Simulation summary

compound  system  functional  remark  min. recoil energy required for ejection [eV]  recoil threshold energy normalised by the frozen-atom removal energy
(001)-oriented hydroxylated monoclinic HfO2 with 7.6 bridging OH per nm²  recoil ejection of O from the surface, O sitting 2.22 Å below the top atom, 3-fold coordinated to substrate Hf, kicked straight out along the normal, lateral cell area 1.06 nm², 0 K  r2SCAN molecular dynamics  not checked against measurements  12.5  1.26
reconstructed amorphous SiO2 with free OH after addition of HCl at 4.1 per nm²  recoil ejection of SiCl2 from the surface, outward momentum normal to the surface imparted to the entire SiCl2 moiety, attached via 2 Si–O bonds with its Si lying 1.29 Å beneath the topmost atom, 1.45 nm² simulation cell, 0 K  r2SCAN molecular dynamics  not checked against measurements; a weaker kick already tears the group apart; a learned potential made the glass; the threshold for a recoil of one of its atoms alone could be quite different  31.4  3.08
initially bare amorphous InGaZnO4, with O replaced by 2 Br at 0.9 per nm²  recoil ejection of ZnBr from the surface, outward normal kick, whole ZnBr moiety with shared ligands, anchored by 2 Zn-O, 1 Zn-Br and 1 Br-Zn bonds, Zn 1.53 Å below the highest atom, 1.16 nm² cell, 0 K  r2SCAN molecular dynamics  not checked against measurements; a weaker kick sends it skimming sideways, and might free it in the end; a learned potential made the glass; the threshold for a recoil of one of its atoms alone could be quite different  11.9  1.81
restructured form of amorphous Al2O3 with OH  recoil ejection of OH from the surface, OH recoiling as a unit along the outward normal, bound to the surface by 1 O–Al bond, its O initially 0.41 Å below the uppermost atom, 1.11 nm² supercell at 0 K  r2SCAN molecular dynamics  not checked against measurements; a learned potential made the glass; the threshold for a recoil of one of its atoms alone could be quite different  7.47  1.20
initially bare TiN(100), with N replaced by 2 O at 11.2 per nm²  recoil ejection of Ti from the surface, Ti sitting 0.44 Å below the top atom, 5-fold coordinated to substrate O, kicked straight out along the normal, lateral cell area 0.71 nm², 0 K  r2SCAN molecular dynamics  not checked against measurements; the free atom's calculated spin isn't the real one's  11.3  0.87